Simulation summary

1. NiFeO₂(OH) (R3m): r2SCAN+U+rVV10 largest atom-resolved magnetic moment 3.88 Bohr magnetons, saturation magnetic polarisation J_s 0.00 T, energetic preference for ferromagnetism over the lowest-lying alternative ordering -77 meV per magnetic atom
2. Ca₂VReO₆ (P2₁/c): r2SCAN meta-GGA V/N 11.2 Å^3/atom
3. AuAlO₃ (C2/m): r2SCAN+rVV10 magnetic moment 0.00 μB/atom
4. ScNiB2 (Pnma): DFT (PBE) shear elastic modulus 128 GPa, elastic modulus 312 GPa
5. KNpO₄ (P4/nmm): r2SCAN meta-GGA ρ 5.87 g/cm3, energy relative to competing phases 151 meV atom⁻¹, cohesive energy per atom 5.27 eV/atom
6. MnVF₈ (P2₁): r2SCAN+U+rVV10 ρ 3.11 g/cm3, energy relative to competing phases 42 meV atom⁻¹
7. Ac₂Mg₃P₄ (P-6m2): r2SCANh V/N 26.1 Å^3/atom
8. Mg₃As₂Cl₁₂ (P3): r2SCAN+rVV10 magnetic moment 0.00 μB/atom
9. CoAsO4 (Cmcm): r2SCAN+U largest atom-resolved magnetic moment 2.98 Bohr magnetons, saturation magnetic polarisation J_s 0.00 T, energetic preference for ferromagnetism over the lowest-lying alternative ordering -25 meV per magnetic atom
10. Ce₂W₉O₂₇ (Pmmm): r2SCAN meta-GGA (remark: the magnetic order is undecided) magnetic moment 0.00 μB/atom
11. CsCl-type CsF: HSE06 hybrid DFT theoretical bandgap 8.01 eV [measured: CsF (rocksalt, Fm-3m): band gap = 9.9 eV]
12. KPbF₃ (R3c): r2SCAN meta-GGA formation energy per atom -2.70 eV/atom
13. K₃BiBr₆ (P2₁/c): r2SCAN+rVV10 formation energy per atom -1.54 eV/atom
14. In₂Po₂Se (Cc): r2SCAN+rVV10 shear elastic modulus 11.4 GPa, elastic modulus 29.5 GPa
15. BaPtH₆ (R-3m): r2SCAN meta-GGA formation energy per atom -0.47 eV/atom
16. CsHSO4 (P1): r2SCAN meta-GGA ρ 3.18 g/cm3, energy relative to competing phases 12 meV atom⁻¹, cohesive energy per atom 4.14 eV/atom [measured: CsHSO4 (P21/c): density = 3.352 g/cm³ (289 K)]
17. KNiPd₄As₃ (Cmcm): r2SCAN meta-GGA ρ 7.73 g/cm3, cohesive energy per atom 3.84 eV/atom, density of states at the Fermi energy 0.473 per eV per atom
18. Ca₂C₆S (R-3m): r2SCAN+rVV10 V/N 13.8 Å^3/atom
19. Li₂BeO₂ (I-42d): DD-r2SCANH minimum direct energy gap less the fundamental gap with the dielectric-dependent hybrid DD-r²SCANH 0.00 eV
20. tetragonal TlS (I4/mcm), start: r²SCAN: G0W0@r2SCAN smallest direct energy gap from single-shot GW with r²SCAN orbitals and eigenvalues 1.81 eV, r2SCAN-based G0W0 direct–fundamental gap difference 0.46 eV [measured: TlS (α-NaFeO2 type, R-3m): optical gap = 1.0 eV (normal conditions, approximate, optical absorption)]
21. Li2SrTiO4 (I-42m): r2SCANh theoretical bandgap 6.24 eV
22. SrZnB4 (Cmmm): r2SCAN+rVV10 ρ 4.84 g/cm3, energy relative to competing phases 430 meV atom⁻¹, cohesive energy per atom 4.84 eV/atom, density of states at the Fermi energy 0.19 per eV per atom
23. LuCuS₂ (P2/m): HSE06 hybrid DFT theoretical bandgap 2.15 eV
24. FeOBr (Pmmn): r2SCAN+U+rVV10 largest atom-resolved magnetic moment 3.85 Bohr magnetons, saturation magnetic polarisation J_s 0.00 T, energetic preference for ferromagnetism over the lowest-lying alternative ordering -107 meV per magnetic atom
25. NdCrS₃ (Pnma): r2SCAN meta-GGA (remark: 4f moments left out) largest atom-resolved magnetic moment 2.71 Bohr magnetons, saturation magnetic polarisation J_s 0.00 T, energetic preference for ferromagnetism over the lowest-lying alternative ordering -17 meV per magnetic atom
26. MgHfS₃ (Fddd): r2SCAN meta-GGA ρ 4.67 g/cm3, energy relative to competing phases 27 meV atom⁻¹, cohesive energy per atom 5.11 eV/atom
27. NaAgI2 (P4/nmm): r2SCAN meta-GGA ρ 5.16 g/cm3, cohesive energy per atom 2.48 eV/atom
28. RbPO3 (P21): DFT (PBE) ρ 2.78 g/cm3, cohesive energy per atom 4.96 eV/atom
29. HgGeF₆ (R-3): r2SCAN+rVV10 energy relative to competing phases -100 meV atom⁻¹
30. CuVF7 (C2/m): r2SCAN+U magnetic moment 0.00 μB/atom
31. CuTiS2 (R3m): r2SCAN+rVV10 magnetic moment 0.00 μB/atom
32. Bi₅Br₇ (Cm): vdW-DF-cx magnetic moment 0.00 μB/atom